Relaxed structures from a DFT study of H at the coincidence interface of Cu(111) with N-terminated wurtzite AlN(000-1)

They can include metastable forms and reference structures, such as a clean host or a free molecule. Learned potentials proposed many of the starting structures, and made any amorphous part.

A slab (Al36Cu88N36, net moment 5.9 μB), relaxed in r2SCAN with the first 31 atoms held:
160
Lattice="8.849 2.1896 0 -6.3207 6.5687 0 0 0 35.87" pbc="T T F"
N 1.267 1.196 14.029
N 4.219 1.945 14.029
N 7.164 2.667 14.021
N -0.851 3.387 14.015
N 2.095 4.127 14.029
N 5.051 4.865 14.015
N -2.94 5.584 14.015
N -0.003 6.316 14.021
N 2.949 7.043 14.021
Al 0.829 2.896 14.648
Al 3.787 3.656 14.648
Al -3.355 7.284 14.648
Al -4.211 4.38 14.658
Al 6.729 4.367 14.658
Al -1.257 5.089 14.658
Al 1.676 5.836 14.672
Al -0.412 8.021 14.672
Al 2.525 8.737 14.672
Cu -0.004 0.984 17.049
Cu 6.314 3.134 16.995
Cu -1.249 3.168 16.955
Cu -2.552 5.348 16.955
Cu 0.017 5.346 16.995
Cu 2.546 5.334 17.049
Cu 5.061 5.319 16.955
Cu -5.071 5.355 16.995
Cu -1.282 7.519 17.049
Cu 1.263 7.531 16.978
Cu 2.513 0.97 17.111
Cu 3.792 3.136 17.111
Cu 1.276 3.161 17.111
N 0.842 2.909 6.502
N 4.634 6.559 6.502
N -0.423 8.018 6.501
N 3.791 3.639 6.73
N 6.741 4.369 6.729
N -1.265 5.098 6.729
N 1.684 5.828 6.728
N -3.372 7.288 6.729
N 2.527 8.748 6.728
Al 1.244 1.284 7.069
Al 4.29 1.914 7.069
Al 7.104 2.61 7.067
Al -0.767 3.373 7.068
Al 2.048 4.07 7.069
Al 5.036 4.933 7.067
Al -3.008 5.53 7.067
Al -0.02 6.393 7.067
Al 3.025 7.023 7.066
N 1.265 1.201 9.018
N 4.208 1.938 9.018
N 7.166 2.669 9.015
N -0.848 3.396 9.017
N 2.109 4.129 9.018
N 5.055 4.851 9.016
N -2.947 5.59 9.016
N 0.001 6.31 9.015
N 2.943 7.047 9.015
Al 0.842 2.908 9.585
Al 3.79 3.639 9.596
Al 6.74 4.368 9.592
Al -1.264 5.098 9.592
Al 1.685 5.829 9.595
Al 4.634 6.56 9.58
Al -3.372 7.289 9.596
Al -0.422 8.018 9.583
Al 2.527 8.748 9.595
N 0.842 2.907 11.512
N 3.789 3.64 11.519
N 6.738 4.367 11.512
N -1.262 5.097 11.512
N 1.685 5.829 11.515
N 4.634 6.562 11.505
N -3.37 7.29 11.519
N -0.423 8.017 11.508
N 2.526 8.748 11.515
Al 1.263 1.203 12.104
Al 4.216 1.938 12.103
Al 7.161 2.665 12.099
Al -0.847 3.392 12.094
Al 2.102 4.127 12.104
Al 5.054 4.86 12.094
Al -2.947 5.584 12.094
Al 0 6.315 12.099
Al 2.949 7.046 12.1
Cu -0.013 2.419 19.121
Cu 5.065 2.404 19.133
Cu 7.578 2.406 19.109
Cu -3.808 4.597 19.064
Cu -1.273 4.612 19.065
Cu 1.258 4.62 19.133
Cu 3.793 4.605 19.121
Cu 6.322 4.599 19.067
Cu -5.078 6.784 19.132
Cu -2.538 6.783 19.117
Cu 0 6.796 19.111
Cu 2.516 6.796 19.11
Cu 2.521 2.413 19.16
Cu -2.541 3.863 21.135
Cu -1.286 1.673 21.165
Cu 1.243 1.67 21.184
Cu 3.784 1.67 21.181
Cu 6.312 1.673 21.185
Cu -0.023 3.866 21.168
Cu 2.51 3.869 21.185
Cu 5.046 3.867 21.168
Cu -3.803 6.044 21.163
Cu -1.274 6.049 21.16
Cu 1.249 6.061 21.181
Cu 3.78 6.058 21.162
Cu 2.51 8.241 21.18
Cu -0.026 0.937 23.243
Cu 2.509 0.931 23.23
Cu -1.292 3.128 23.238
Cu 1.237 3.125 23.237
Cu 3.771 3.126 23.231
Cu 6.298 3.133 23.245
Cu -5.074 5.315 23.232
Cu -2.544 5.311 23.228
Cu -0.024 5.318 23.238
Cu 2.508 5.321 23.233
Cu 5.041 5.319 23.227
Cu -1.283 7.505 23.234
Cu 1.244 7.51 23.252
Cu -0.036 2.389 25.305
Cu 2.498 2.382 25.287
Cu 5.028 2.391 25.297
Cu 7.552 2.402 25.314
Cu -3.81 4.577 25.291
Cu -1.293 4.579 25.315
Cu 1.229 4.576 25.288
Cu 3.767 4.575 25.281
Cu 6.295 4.584 25.32
Cu -5.078 6.762 25.292
Cu -2.554 6.763 25.293
Cu -0.036 6.777 25.3
Cu 2.503 6.767 25.296
Cu 3.772 1.642 27.335
Cu 1.223 1.653 27.33
Cu 2.495 3.845 27.316
Cu 1.226 6.031 27.321
Cu 3.774 6.032 27.324
Cu 2.49 8.229 27.332
Cu -1.315 1.674 27.434
Cu 6.297 1.686 27.377
Cu -2.545 3.846 27.409
Cu -0.063 3.826 27.384
Cu 5.051 3.83 27.363
Cu -3.795 6.008 27.369
Cu -1.31 6.015 27.374
Cu 0.055 0.872 29.333
Cu 1.242 3.106 29.344
Cu 3.735 3.09 29.347
Cu 0.029 5.337 29.328
Cu 4.926 5.279 29.303
Cu -1.288 7.496 29.327
Cu 3.747 7.468 29.349
Cu 2.516 0.928 29.352
Cu 2.487 5.285 29.387
Cu 1.249 7.486 29.354

A slab (Al36Cu87HN36, net moment 5.9 μB), relaxed in r2SCAN with the first 31 atoms held:
160
Lattice="8.849 2.1896 0 -6.3207 6.5687 0 0 0 35.87" pbc="T T F"
N 1.267 1.196 14.029
N 4.219 1.945 14.029
N 7.164 2.667 14.021
N -0.851 3.387 14.015
N 2.095 4.127 14.029
N 5.051 4.865 14.015
N -2.94 5.584 14.015
N -0.003 6.316 14.021
N 2.949 7.043 14.021
Al 0.829 2.896 14.648
Al 3.787 3.656 14.648
Al -3.355 7.284 14.648
Al -4.211 4.38 14.658
Al 6.729 4.367 14.658
Al -1.257 5.089 14.658
Al 1.676 5.836 14.672
Al -0.412 8.021 14.672
Al 2.525 8.737 14.672
Cu -0.004 0.984 17.049
Cu 6.314 3.134 16.995
Cu -1.249 3.168 16.955
Cu -2.552 5.348 16.955
Cu 0.017 5.346 16.995
Cu 2.546 5.334 17.049
Cu 5.061 5.319 16.955
Cu -5.071 5.355 16.995
Cu -1.282 7.519 17.049
Cu 1.263 7.531 16.978
Cu 2.513 0.97 17.111
Cu 3.792 3.136 17.111
Cu 1.276 3.161 17.111
N 0.842 2.909 6.503
N 4.634 6.559 6.503
N -0.423 8.018 6.502
N 3.79 3.638 6.729
N 6.74 4.37 6.729
N -1.264 5.098 6.729
N 1.686 5.829 6.728
N -3.372 7.287 6.729
N 2.526 8.75 6.728
Al 1.244 1.284 7.069
Al 4.289 1.913 7.069
Al 7.103 2.611 7.066
Al -0.767 3.373 7.068
Al 2.047 4.07 7.069
Al 5.034 4.933 7.067
Al -3.007 5.529 7.067
Al -0.019 6.394 7.067
Al 3.026 7.025 7.067
N 1.265 1.201 9.017
N 4.208 1.938 9.017
N 7.165 2.669 9.015
N -0.848 3.396 9.017
N 2.109 4.129 9.018
N 5.055 4.85 9.016
N -2.946 5.59 9.016
N 0.001 6.311 9.015
N 2.943 7.048 9.015
Al 0.842 2.908 9.585
Al 3.79 3.638 9.597
Al 6.739 4.369 9.592
Al -1.263 5.098 9.592
Al 1.685 5.829 9.595
Al 4.634 6.56 9.58
Al -3.372 7.288 9.597
Al -0.423 8.018 9.583
Al 2.526 8.749 9.595
N 0.842 2.907 11.512
N 3.789 3.64 11.519
N 6.737 4.367 11.512
N -1.262 5.097 11.512
N 1.685 5.829 11.515
N 4.634 6.562 11.505
N -3.37 7.289 11.519
N -0.423 8.017 11.508
N 2.526 8.749 11.515
Al 1.263 1.203 12.104
Al 4.216 1.938 12.104
Al 7.161 2.665 12.099
Al -0.846 3.392 12.093
Al 2.102 4.127 12.104
Al 5.054 4.86 12.094
Al -2.947 5.584 12.094
Al 0 6.315 12.099
Al 2.949 7.046 12.099
Cu -0.011 2.426 19.119
Cu 5.066 2.408 19.135
Cu 7.58 2.411 19.11
Cu -3.805 4.604 19.06
Cu -1.267 4.619 19.061
Cu 1.265 4.626 19.136
Cu 3.799 4.611 19.12
Cu 6.326 4.603 19.061
Cu -5.076 6.794 19.134
Cu -2.533 6.789 19.12
Cu 0.005 6.801 19.11
Cu 2.519 6.804 19.11
Cu 2.526 2.42 19.164
Cu -2.535 3.875 21.115
Cu -1.277 1.68 21.159
Cu 1.25 1.688 21.19
Cu 3.789 1.679 21.191
Cu 6.319 1.681 21.185
Cu -0.012 3.881 21.164
Cu 2.526 3.882 21.191
Cu 5.057 3.877 21.163
Cu -3.802 6.058 21.163
Cu -1.263 6.062 21.159
Cu 1.259 6.072 21.186
Cu 3.784 6.072 21.159
Cu 2.516 8.252 21.185
Cu -0.017 0.949 23.245
Cu 2.509 0.948 23.243
Cu -1.281 3.14 23.199
Cu 3.794 3.138 23.242
Cu 6.313 3.137 23.241
Cu 1.254 3.156 23.244
Cu -5.072 5.335 23.242
Cu -2.531 5.327 23.199
Cu -0.005 5.338 23.243
Cu 2.519 5.342 23.246
Cu 5.048 5.341 23.198
Cu -1.266 7.519 23.246
Cu 1.254 7.522 23.265
Cu -0.032 2.412 25.265
Cu 2.517 2.409 25.287
Cu 5.071 2.39 25.332
Cu 7.568 2.39 25.338
Cu -3.79 4.618 25.26
Cu -1.265 4.575 25.261
Cu 1.257 4.631 25.334
Cu 3.793 4.615 25.264
Cu 6.286 4.6 25.259
Cu -5.097 6.775 25.332
Cu -2.532 6.767 25.264
Cu 0.006 6.793 25.342
Cu 2.503 6.802 25.34
Cu 3.781 1.6 27.296
Cu -1.383 1.661 27.289
Cu 1.189 1.712 27.295
Cu -2.539 3.864 27.308
Cu 2.582 3.903 27.296
Cu -1.209 5.967 27.29
Cu 3.823 6.156 27.289
Cu 0.045 3.849 27.354
Cu 5.005 3.826 27.354
Cu -3.819 6.109 27.355
Cu 6.254 1.639 27.623
Cu 1.311 6.026 27.623
Cu 2.51 8.308 27.615
H 1.254 7.514 28.454
Cu -0.282 2.004 29.316
Cu -1.176 4.358 29.344
Cu 6.059 4.626 29.344
Cu -3.643 4.795 29.344
Cu 3.572 5.032 29.316
Cu -2.054 6.748 29.317
Cu 2.044 1.007 29.368
Cu 3.971 2.694 29.367
Cu 1.544 3.519 29.368

A slab (Al36Cu87HN36, net moment 4.9 μB), relaxed in r2SCAN with the first 31 atoms held:
160
Lattice="8.849 2.1896 0 -6.3207 6.5687 0 0 0 35.87" pbc="T T F"
N 1.267 1.196 14.029
N 4.219 1.945 14.029
N 7.164 2.667 14.021
N -0.851 3.387 14.015
N 2.095 4.127 14.029
N 5.051 4.865 14.015
N -2.94 5.584 14.015
N -0.003 6.316 14.021
N 2.949 7.043 14.021
Al 0.829 2.896 14.648
Al 3.787 3.656 14.648
Al -3.355 7.284 14.648
Al -4.211 4.38 14.658
Al 6.729 4.367 14.658
Al -1.257 5.089 14.658
Al 1.676 5.836 14.672
Al -0.412 8.021 14.672
Al 2.525 8.737 14.672
Cu -0.004 0.984 17.049
Cu 6.314 3.134 16.995
Cu -1.249 3.168 16.955
Cu -2.552 5.348 16.955
Cu 0.017 5.346 16.995
Cu 2.546 5.334 17.049
Cu 5.061 5.319 16.955
Cu -5.071 5.355 16.995
Cu -1.282 7.519 17.049
Cu 1.263 7.531 16.978
Cu 2.513 0.97 17.111
Cu 3.792 3.136 17.111
Cu 1.276 3.161 17.111
H 4.635 6.559 5.477
N 3.793 3.645 6.512
N -1.272 5.097 6.512
N 4.634 6.558 6.497
N 2.532 8.744 6.511
N 0.842 2.909 6.728
N 6.736 4.371 6.737
N 1.689 5.831 6.737
N -3.372 7.283 6.738
N -0.423 8.018 6.725
Al 1.205 1.153 7.076
Al 4.194 2.016 7.072
Al 7.24 2.642 7.07
Al -0.861 3.472 7.074
Al 2.181 4.101 7.076
Al 4.991 4.826 7.066
Al -2.894 5.544 7.066
Al -0.06 6.259 7.07
Al 2.955 7.115 7.066
N 1.267 1.21 9.022
N 4.215 1.931 9.02
N 7.156 2.666 9.017
N -0.842 3.389 9.02
N 2.1 4.126 9.022
N 5.054 4.872 9.003
N -2.965 5.578 9.003
N 0.003 6.32 9.017
N 2.962 7.037 9.002
Al 0.842 2.908 9.601
Al 3.793 3.643 9.58
Al 6.735 4.369 9.588
Al -1.269 5.099 9.575
Al 1.688 5.832 9.591
Al 4.634 6.56 9.613
Al -3.371 7.284 9.592
Al -0.423 8.018 9.597
Al 2.528 8.744 9.578
N 0.842 2.907 11.522
N 3.79 3.641 11.509
N 6.736 4.367 11.509
N -1.264 5.097 11.502
N 1.687 5.83 11.513
N 4.634 6.562 11.52
N -3.37 7.288 11.517
N -0.423 8.017 11.516
N 2.526 8.747 11.506
Al 1.263 1.201 12.102
Al 4.215 1.939 12.102
Al 7.162 2.666 12.098
Al -0.848 3.393 12.092
Al 2.104 4.128 12.102
Al 5.054 4.857 12.097
Al -2.944 5.585 12.098
Al -0.001 6.313 12.098
Al 2.947 7.048 12.103
Cu -0.01 2.423 19.119
Cu 5.067 2.409 19.135
Cu 7.58 2.411 19.11
Cu -3.804 4.604 19.068
Cu -1.269 4.617 19.066
Cu 1.262 4.625 19.131
Cu 3.799 4.611 19.118
Cu 6.326 4.605 19.065
Cu -5.076 6.788 19.131
Cu -2.535 6.789 19.121
Cu 0.002 6.8 19.109
Cu 2.519 6.801 19.109
Cu 2.525 2.417 19.16
Cu -2.537 3.873 21.137
Cu -1.278 1.681 21.161
Cu 1.252 1.678 21.181
Cu 3.792 1.681 21.188
Cu 6.317 1.677 21.182
Cu -0.015 3.874 21.16
Cu 2.521 3.88 21.179
Cu 5.055 3.879 21.167
Cu -3.799 6.055 21.17
Cu -1.27 6.057 21.164
Cu 1.255 6.067 21.182
Cu 3.786 6.068 21.162
Cu 2.517 8.245 21.181
Cu -0.013 0.947 23.232
Cu 2.519 0.948 23.238
Cu -1.278 3.142 23.224
Cu 1.252 3.142 23.225
Cu 3.786 3.147 23.23
Cu 6.311 3.14 23.231
Cu -5.067 5.326 23.244
Cu -2.542 5.324 23.24
Cu -0.017 5.328 23.236
Cu 2.519 5.333 23.235
Cu 5.047 5.34 23.231
Cu -1.275 7.514 23.243
Cu 1.251 7.517 23.253
Cu -0.009 2.409 25.277
Cu 2.519 2.412 25.283
Cu 5.044 2.415 25.29
Cu 7.579 2.404 25.299
Cu -3.813 4.592 25.334
Cu -1.286 4.597 25.308
Cu 1.244 4.597 25.286
Cu 3.781 4.604 25.294
Cu 6.306 4.602 25.283
Cu -5.067 6.775 25.294
Cu -2.545 6.776 25.304
Cu -0.028 6.775 25.309
Cu 2.513 6.776 25.308
Cu -1.281 1.678 27.311
Cu 1.248 1.655 27.311
Cu 3.786 1.666 27.318
Cu 6.307 1.669 27.319
Cu -0.02 3.896 27.349
Cu 2.514 3.878 27.32
Cu -2.553 3.873 27.389
Cu 5.05 3.909 27.363
Cu -3.799 6.03 27.407
Cu -1.303 6.026 27.435
Cu 1.216 6.056 27.358
Cu 3.785 6.056 27.413
Cu 2.557 8.206 27.372
Cu 0.006 0.935 29.339
Cu 2.534 1.018 29.31
Cu -1.22 3.06 29.284
Cu 1.259 3.107 29.341
Cu 6.337 3.137 29.34
Cu 3.765 3.184 29.339
Cu 2.39 5.291 29.3
Cu 1.233 7.529 29.316
Cu -1.283 7.633 29.327

A slab (Al36Cu88N36, net moment 5.9 μB), relaxed in r2SCAN with the first 31 atoms held:
160
Lattice="8.849 2.1896 0 -6.3207 6.5687 0 0 0 35.87" pbc="T T F"
N 1.267 1.196 14.029
N 4.219 1.945 14.029
N 7.164 2.667 14.021
N -0.851 3.387 14.015
N 2.095 4.127 14.029
N 5.051 4.865 14.015
N -2.94 5.584 14.015
N -0.003 6.316 14.021
N 2.949 7.043 14.021
Al 0.829 2.896 14.648
Al 3.787 3.656 14.648
Al -3.355 7.284 14.648
Al -4.211 4.38 14.658
Al 6.729 4.367 14.658
Al -1.257 5.089 14.658
Al 1.676 5.836 14.672
Al -0.412 8.021 14.672
Al 2.525 8.737 14.672
Cu -0.004 0.984 17.049
Cu 6.314 3.134 16.995
Cu -1.249 3.168 16.955
Cu -2.552 5.348 16.955
Cu 0.017 5.346 16.995
Cu 2.546 5.334 17.049
Cu 5.061 5.319 16.955
Cu -5.071 5.355 16.995
Cu -1.282 7.519 17.049
Cu 1.263 7.531 16.978
Cu 2.513 0.97 17.111
Cu 3.792 3.136 17.111
Cu 1.276 3.161 17.111
N 3.791 3.639 6.502
N -1.265 5.098 6.502
N 2.527 8.749 6.501
N 0.842 2.909 6.729
N 6.74 4.369 6.729
N 1.685 5.828 6.728
N 4.634 6.559 6.729
N -3.372 7.289 6.729
N -0.423 8.018 6.728
Al 1.205 1.15 7.069
Al 4.193 2.014 7.069
Al 7.239 2.643 7.066
Al -0.863 3.473 7.067
Al 2.183 4.103 7.069
Al 4.997 4.8 7.067
Al -2.874 5.563 7.067
Al -0.059 6.26 7.066
Al 2.929 7.123 7.066
N 1.267 1.209 9.017
N 4.214 1.932 9.017
N 7.157 2.667 9.015
N -0.842 3.39 9.016
N 2.1 4.127 9.017
N 5.058 4.859 9.016
N -2.955 5.588 9.016
N 0.003 6.319 9.015
N 2.949 7.041 9.015
Al 0.842 2.908 9.596
Al 3.79 3.639 9.585
Al 6.74 4.368 9.592
Al -1.264 5.098 9.58
Al 1.685 5.829 9.594
Al 4.634 6.56 9.592
Al -3.372 7.289 9.596
Al -0.423 8.018 9.594
Al 2.527 8.748 9.583
N 0.842 2.907 11.519
N 3.789 3.64 11.512
N 6.738 4.367 11.511
N -1.262 5.097 11.505
N 1.685 5.829 11.515
N 4.634 6.562 11.512
N -3.37 7.29 11.519
N -0.423 8.017 11.515
N 2.526 8.748 11.508
Al 1.263 1.202 12.104
Al 4.215 1.938 12.104
Al 7.162 2.665 12.099
Al -0.847 3.393 12.094
Al 2.103 4.127 12.104
Al 5.054 4.859 12.094
Al -2.946 5.584 12.094
Al -0.001 6.314 12.099
Al 2.949 7.047 12.1
Cu -0.008 2.424 19.12
Cu 5.068 2.409 19.134
Cu 7.582 2.411 19.109
Cu -3.803 4.604 19.065
Cu -1.268 4.617 19.067
Cu 1.263 4.625 19.132
Cu 3.799 4.611 19.118
Cu 6.327 4.605 19.064
Cu -5.075 6.788 19.132
Cu -2.533 6.789 19.12
Cu 0.004 6.801 19.109
Cu 2.52 6.801 19.111
Cu 2.526 2.417 19.16
Cu -2.535 3.874 21.135
Cu -1.276 1.684 21.16
Cu 1.254 1.679 21.183
Cu 3.794 1.68 21.186
Cu 6.32 1.681 21.182
Cu -0.013 3.876 21.164
Cu 2.522 3.88 21.18
Cu 5.056 3.88 21.166
Cu -3.795 6.054 21.168
Cu -1.266 6.058 21.166
Cu 1.256 6.068 21.183
Cu 3.788 6.068 21.161
Cu 2.518 8.248 21.18
Cu 2.524 0.947 23.235
Cu -0.012 0.95 23.232
Cu -1.278 3.145 23.227
Cu 1.255 3.141 23.23
Cu 3.788 3.145 23.23
Cu 6.312 3.145 23.232
Cu -5.064 5.328 23.237
Cu -2.535 5.325 23.238
Cu -0.013 5.327 23.244
Cu 2.52 5.333 23.234
Cu 5.049 5.339 23.229
Cu -1.27 7.516 23.243
Cu 1.253 7.519 23.252
Cu -0.011 2.412 25.28
Cu 2.523 2.408 25.287
Cu 5.046 2.415 25.292
Cu 7.573 2.411 25.296
Cu -3.804 4.595 25.315
Cu -1.281 4.596 25.32
Cu 1.251 4.595 25.296
Cu 3.784 4.601 25.293
Cu 6.305 4.606 25.291
Cu -5.061 6.781 25.287
Cu -2.535 6.778 25.305
Cu -0.019 6.777 25.314
Cu 2.514 6.776 25.299
Cu -1.283 1.685 27.323
Cu 1.25 1.668 27.316
Cu 3.784 1.663 27.329
Cu 6.306 1.664 27.332
Cu 2.519 3.876 27.335
Cu 2.521 8.235 27.32
Cu -2.55 3.873 27.409
Cu -0.014 3.89 27.363
Cu 5.05 3.897 27.368
Cu -3.774 6.032 27.383
Cu -1.284 6.025 27.438
Cu 1.22 6.043 27.376
Cu 3.803 6.046 27.373
Cu 2.517 0.953 29.343
Cu -1.207 3.059 29.303
Cu 1.281 3.121 29.347
Cu 6.334 3.135 29.35
Cu 2.505 5.327 29.326
Cu -5.128 5.355 29.326
Cu -1.277 7.615 29.335
Cu 0.006 0.942 29.386
Cu 3.763 3.148 29.351
Cu 1.248 7.53 29.353
